## amorphous In-Ga-Zn oxide (In:Ga:Zn = 2:3:1), O atom (bonded to 1 In and 2 Ga; 3.77 Å from the defect) at interstitial H (charge +1; as a hydroxyl; nearest metals Ga at 2.4 Å, Ga at 2.5 Å, Ga at 2.9 Å, Ga at 2.9 Å and In at 3.4 Å)
LAK on r²SCAN geometries results
remark: such values missed their lab check; a learned potential made the glass
¹⁷O quadrupole coupling constant (C_Q): 5.29 MHz

## amorphous In-Ga-O with In:Ga = 2:1, O atom (bonded to 3 In and 1 Ga; to 2 In and 1 Ga without the defect; 1.52 Å from the defect) at an O vacancy (charge +2; the missing O was bonded to 3 In and 1 Ga; nearest metals Ga at 1.8 Å, In at 2.1 Å, In at 2.1 Å, In at 2.6 Å and Ga at 3.8 Å)
r2SCAN results
remark: such values missed their lab check; a learned potential made the glass; includes a lasting rearrangement of the glass
¹⁷O quadrupole coupling constant (C_Q): -2.44 MHz
EFG asymmetry parameter η: 0.24

## amorphous Ga2O3, O atom (neighbours Ga at 1.75 Å (which has 3 O), Ga at 1.81 Å (4 O); 2.66 Å from the defect) at an O vacancy (charge +2; the missing O was bonded to 3 Ga; nearest metals Ga at 2.4 Å, Ga at 2.5 Å, Ga at 2.7 Å, Ga at 3.1 Å and Ga at 3.7 Å)
LAK on r²SCAN geometries results
remark: such values missed their lab check; a learned potential made the glass; includes a lasting rearrangement of the glass; the sign means little, as η is near 1
¹⁷O quadrupole coupling constant (C_Q): 4.61 MHz
EFG asymmetry parameter η: 0.90

## amorphous mixed oxide of indium, gallium and zinc in the atomic proportions 2:1:1, O atom (bonded to 2 In and 2 Zn; 3.47 Å from the defect) at an O vacancy holding two H (charge 0; as two H on metals; the missing O was bonded to 3 In; nearest metals In at 1.9 Å, In at 2.1 Å, In at 2.3 Å, In at 3.1 Å and Ga at 3.4 Å)
r2SCAN results
remark: such values missed their lab check; a learned potential made the glass
¹⁷O quadrupole coupling constant (C_Q): -0.92 MHz
EFG asymmetry parameter η: 0.65

## amorphous Ga-Zn oxide (Ga:Zn = 1:5), O atom (bonded to 1 Ga and 3 Zn; to 1 Ga and 2 Zn without the defect; 3.87 Å from the defect) at an O vacancy (charge 0; the missing O was bonded to 1 Ga and 3 Zn; nearest metals Ga at 1.6 Å, Zn at 1.7 Å, Zn at 2.6 Å, Zn at 2.8 Å and Ga at 3.2 Å)
HSE06 on r²SCAN geometries results
remark: such values missed their lab check; a learned potential made the glass
¹⁷O quadrupole coupling constant (C_Q): 4.61 MHz

## amorphous Ga-Zn-O with Ga:Zn = 1:1, O atom (bonded to 3 Ga; 2.21 Å from the defect) at an O vacancy holding one H (charge +1; as H on metal; the missing O was bonded to 2 Ga and 1 Zn; nearest metals Ga at 1.5 Å, Ga at 2.1 Å, Zn at 2.3 Å, Ga at 3.3 Å and Ga at 3.4 Å)
HSE06 on r²SCAN geometries results
remark: such values missed their lab check; a learned potential made the glass
¹⁷O quadrupole coupling constant (C_Q): 6.52 MHz

## amorphous mixed oxide of indium, gallium and zinc in the atomic proportions 3:1:1, O atom (bonded to 3 In and 1 Zn; 2.50 Å from the defect) at an O vacancy (charge 0; the missing O was bonded to 2 In and 2 Zn; nearest metals Zn at 1.6 Å, Zn at 1.8 Å, In at 1.8 Å, In at 2.5 Å and Zn at 3.7 Å)
HSE06 on r²SCAN geometries results
remark: such values missed their lab check; a learned potential made the glass
¹⁷O quadrupole coupling constant (C_Q): -2.54 MHz

## amorphous In-Ga-O with In:Ga = 1:2, O atom (bonded to 1 In and 2 Ga at 1.81 to 2.20 Å) (the higher in coupling of 2 such), defect-free, quenched sample 6
r2SCAN results
remark: such values missed their lab check; a learned potential made the glass
¹⁷O quadrupole coupling constant (C_Q): 6.51 MHz
EFG asymmetry parameter η: 0.51

## amorphous In-Zn oxide (In:Zn = 5:1), O atom (bonded to 2 In and 1 Zn; 3.68 Å from the defect) at two interstitial H from a split H2 (charge 0; as one H on metal and a hydroxyl; the metals nearest to either H are In at 1.8 Å, Zn at 2.3 Å, In at 2.6 Å, In at 2.8 Å and In at 3.2 Å)
r2SCAN results
remark: such values missed their lab check; a learned potential made the glass
¹⁷O quadrupole coupling constant (C_Q): 2.65 MHz
EFG asymmetry parameter η: 0.34

## amorphous mixed oxide of indium, gallium and zinc in the atomic proportions 1:4:1, O atom (bonded to 3 Ga at 1.82 to 2.08 Å), defect-free, quenched sample 3
HSE06 on r²SCAN geometries results
remark: such values missed their lab check; a learned potential made the glass
¹⁷O quadrupole coupling constant (C_Q): 6.51 MHz

## amorphous mixed oxide of indium, gallium and zinc in the atomic proportions 10:1:1, O atom (bonded to 3 In and 1 Zn; 3.13 Å from the defect) at interstitial H (charge -1; as H on metal; nearest metals In at 1.8 Å, Zn at 2.2 Å, In at 2.8 Å, In at 3.2 Å and In at 3.2 Å)
LAK on r²SCAN geometries results
remark: such values missed their lab check; a learned potential made the glass; usually not the lowest form at this charge; includes a lasting rearrangement of the glass
¹⁷O quadrupole coupling constant (C_Q): 2.58 MHz

## amorphous Ga-Zn-O with Ga:Zn = 2:1, O atom (neighbours Ga at 1.81 Å (which has 4 O), Ga at 1.87 Å (4 O), Zn at 2.05 Å (5 O); 3.09 Å from the defect) at an O vacancy holding one H (charge +1; as H on metal; the missing O was bonded to 3 Ga; nearest metals Ga at 1.7 Å, Ga at 2.1 Å, Ga at 3.0 Å, Ga at 3.0 Å and Zn at 3.1 Å)
r2SCAN results
remark: such values missed their lab check; a learned potential made the glass
¹⁷O quadrupole coupling constant (C_Q): 5.14 MHz
EFG asymmetry parameter η: 0.56

## amorphous mixed oxide of indium, gallium and zinc in the atomic proportions 1:2:1, O atom (bonded to 1 Ga and 2 Zn; 2.96 Å from the defect) at interstitial H (charge +1; as a hydroxyl; nearest metals Ga at 2.4 Å, Ga at 2.5 Å, In at 2.6 Å, Ga at 2.7 Å and In at 3.0 Å)
HSE06 on r²SCAN geometries results
remark: such values missed their lab check; a learned potential made the glass
¹⁷O quadrupole coupling constant (C_Q): 4.63 MHz

## amorphous In-Ga-O with In:Ga = 1:1, O atom (bonded to 1 In and 2 Ga at 1.82 to 2.16 Å), defect-free, quenched sample 5
r2SCAN results
remark: such values missed their lab check; a learned potential made the glass
¹⁷O quadrupole coupling constant (C_Q): 3.54 MHz
EFG asymmetry parameter η: 0.79

## amorphous mixed oxide of indium, gallium and zinc in the atomic proportions 5:1:6, O atom (bonded to 2 In, 1 Ga and 1 Zn at 1.84 to 2.22 Å), defect-free, quenched sample 6
HSE06 on r²SCAN geometries results
remark: such values missed their lab check; a learned potential made the glass
¹⁷O quadrupole coupling constant (C_Q): -3.38 MHz

## In₂O₃ with an amorphous structure, O atom (bonded to 4 In at 2.06 to 2.44 Å), defect-free, quenched sample 6
HSE06 on r²SCAN geometries results
remark: such values missed their lab check; a learned potential made the glass
¹⁷O quadrupole coupling constant (C_Q): -2.47 MHz

## amorphous mixed oxide of indium, gallium and zinc in the atomic proportions 4:1:1, O atom (bonded to 2 In, 1 Ga and 1 Zn; 2.91 Å from the defect) at an O vacancy holding one H (charge +1; as H on metal; the missing O was bonded to 2 In and 1 Ga; nearest metals Ga at 1.7 Å, In at 2.4 Å, In at 2.6 Å, In at 3.3 Å and In at 3.6 Å)
HSE06 on r²SCAN geometries results
remark: such values missed their lab check; a learned potential made the glass
¹⁷O quadrupole coupling constant (C_Q): -3.52 MHz

## amorphous mixed oxide of indium, gallium and zinc in the atomic proportions 3:1:2, O atom (bonded to 2 In and 1 Zn; 2.55 Å from the defect) at an O vacancy (charge +2; the missing O was bonded to 2 In and 1 Zn; nearest metals Zn at 2.2 Å, In at 2.3 Å, In at 2.4 Å, Zn at 2.7 Å and In at 3.0 Å)
r2SCAN results
remark: such values missed their lab check; a learned potential made the glass; includes a lasting rearrangement of the glass
¹⁷O quadrupole coupling constant (C_Q): 5.38 MHz
EFG asymmetry parameter η: 0.71

## amorphous In-Zn-O with In:Zn = 2:1, O atom (bonded to 2 In and 1 Zn at 1.92 to 2.09 Å), defect-free, quenched sample 4
r2SCAN results
remark: such values missed their lab check; a learned potential made the glass
¹⁷O quadrupole coupling constant (C_Q): 5.28 MHz
EFG asymmetry parameter η: 0.42

## amorphous Ga-Zn-O with Ga:Zn = 5:1, O atom (bonded to 2 Ga and 1 Zn; 3.89 Å from the defect) at interstitial H (charge -1; as a hydroxyl; nearest metals Ga at 2.4 Å, Ga at 2.5 Å, Ga at 2.5 Å, Ga at 2.6 Å and Zn at 2.6 Å)
LAK on r²SCAN geometries results
remark: such values missed their lab check; a learned potential made the glass; metals trap two of the electrons; includes a lasting rearrangement of the glass
¹⁷O quadrupole coupling constant (C_Q): 5.53 MHz

## amorphous In-Ga oxide (In:Ga = 1:5), O atom (bonded to 3 Ga; 3.16 Å from the defect) at an O vacancy holding one H (charge -1; as H on metal; the missing O was bonded to 3 Ga; nearest metals Ga at 1.8 Å, Ga at 1.8 Å, Ga at 2.6 Å, Ga at 3.4 Å and Ga at 3.5 Å)
r2SCAN results
remark: such values missed their lab check; a learned potential made the glass; metals trap two of the electrons, and in HSE06 such forms are almost never as stable as charge +1; includes a lasting rearrangement of the glass
¹⁷O quadrupole coupling constant (C_Q): 5.21 MHz
EFG asymmetry parameter η: 0.34

## amorphous In-Ga-O with In:Ga = 3:1, O atom (bonded to 3 In and 1 Ga; 3.88 Å from the defect) at an O vacancy holding two H (charge 0; as two H on metals; the missing O was bonded to 4 In; nearest metals In at 2.2 Å, In at 2.2 Å, In at 2.2 Å, In at 2.4 Å and In at 3.7 Å)
r2SCAN results
remark: such values missed their lab check; a learned potential made the glass; the sign means little, as η is near 1
¹⁷O quadrupole coupling constant (C_Q): -3.29 MHz
EFG asymmetry parameter η: 0.93

## amorphous In-Ga-Zn oxide (In:Ga:Zn = 1:1:4), O atom (bonded to 1 Ga and 2 Zn; 3.17 Å from the defect) at an O vacancy holding one H (charge -1; as H on metal; the missing O was bonded to 2 Ga and 2 Zn; nearest metals Zn at 1.3 Å, Ga at 1.9 Å, Ga at 2.4 Å, Zn at 2.5 Å and Zn at 2.9 Å)
r2SCAN results
remark: such values missed their lab check; a learned potential made the glass; metals trap two of the electrons, and in HSE06 such forms are almost never as stable as charge +1
¹⁷O quadrupole coupling constant (C_Q): 5.49 MHz
EFG asymmetry parameter η: 0.39

## amorphous mixed oxide of indium, gallium and zinc in the atomic proportions 3:2:1, O atom (bonded to 3 In at 2.04 to 2.12 Å), defect-free, quenched sample 5
HSE06 on r²SCAN geometries results
remark: such values missed their lab check; a learned potential made the glass
¹⁷O quadrupole coupling constant (C_Q): 4.99 MHz

## amorphous In-Zn-O with In:Zn = 1:5, O atom (bonded to 2 In and 2 Zn; 2.90 Å from the defect) at an O vacancy holding one H (charge +1; as H on metal; the missing O was bonded to 4 Zn; nearest metals Zn at 1.9 Å, Zn at 1.9 Å, Zn at 2.1 Å, Zn at 2.6 Å and Zn at 3.2 Å)
LAK on r²SCAN geometries results
remark: such values missed their lab check; a learned potential made the glass
¹⁷O quadrupole coupling constant (C_Q): -2.20 MHz

## amorphous mixed oxide of indium, gallium and zinc in the atomic proportions 1:3:2, O atom (neighbours Ga at 1.84 Å (which has 3 O), Ga at 1.89 Å (4 O), Zn at 2.01 Å (4 O); 1.87 Å from the defect) at an O vacancy with one H 3.8 Å away (charge -1; as H on metal; the missing O was bonded to 3 Ga; the metals nearest to the vacant site are Ga at 1.4 Å, In at 2.1 Å, Zn at 2.4 Å, Ga at 3.3 Å and Ga at 3.4 Å)
r2SCAN results
remark: such values missed their lab check; a learned potential made the glass; metals trap two of the electrons, and in HSE06 such forms are almost never as stable as charge +1; the sign means little, as η is near 1
¹⁷O quadrupole coupling constant (C_Q): 4.27 MHz
EFG asymmetry parameter η: 0.93

## amorphous In-Zn-O with In:Zn = 1:2, O atom (bonded to 1 In and 3 Zn; 2.75 Å from the defect) at an O vacancy (charge +2; the missing O was bonded to 2 In and 2 Zn; nearest metals In at 2.2 Å, Zn at 2.2 Å, In at 2.3 Å, Zn at 2.8 Å and Zn at 3.4 Å)
LAK on r²SCAN geometries results
remark: such values missed their lab check; a learned potential made the glass; the sign means little, as η is near 1
¹⁷O quadrupole coupling constant (C_Q): -2.10 MHz

## InGaZnO₄ in a low-density amorphous state at 5.53 g/cm³, O atom (bonded to 1 In, 1 Ga and 1 Zn; 3.42 Å from the defect) at interstitial H (charge +1; as a hydroxyl; nearest metals Zn at 2.4 Å, Ga at 2.7 Å, Zn at 2.8 Å, Ga at 2.8 Å and Zn at 2.9 Å)
HSE06 on r²SCAN geometries results
remark: such values missed their lab check; a learned potential made the glass; the sign means little, as η is near 1
¹⁷O quadrupole coupling constant (C_Q): 4.96 MHz

## amorphous Ga-Zn oxide (Ga:Zn = 1:2), O atom (bonded to 2 Ga and 1 Zn; 3.87 Å from the defect) at an O vacancy (charge +2; the missing O was bonded to 1 Ga and 2 Zn; nearest metals Zn at 1.8 Å, Ga at 1.9 Å, Zn at 2.2 Å, Ga at 3.1 Å and Zn at 3.4 Å)
LAK on r²SCAN geometries results
remark: such values missed their lab check; a learned potential made the glass; includes a lasting rearrangement of the glass
¹⁷O quadrupole coupling constant (C_Q): 4.02 MHz

## amorphous In-Zn-O with In:Zn = 1:3, O atom (bonded to 2 In and 2 Zn; 2.91 Å from the defect) at interstitial H (charge -1; as a hydroxyl; nearest metals Zn at 2.5 Å, In at 2.5 Å, Zn at 2.6 Å, In at 2.7 Å and Zn at 2.7 Å)
r2SCAN results
remark: such values missed their lab check; a learned potential made the glass; it may ionize in a larger cell; metals trap two of the electrons, and in HSE06 such forms are almost never as stable as charge +1
¹⁷O quadrupole coupling constant (C_Q): -2.37 MHz
EFG asymmetry parameter η: 0.30

## amorphous mixed oxide of indium, gallium and zinc in the atomic proportions 2:1:2, O atom (bonded to 2 In, 1 Ga and 1 Zn at 1.82 to 2.40 Å), defect-free, quenched sample 7
r2SCAN results
remark: such values missed their lab check; a learned potential made the glass
¹⁷O quadrupole coupling constant (C_Q): -3.16 MHz
EFG asymmetry parameter η: 0.87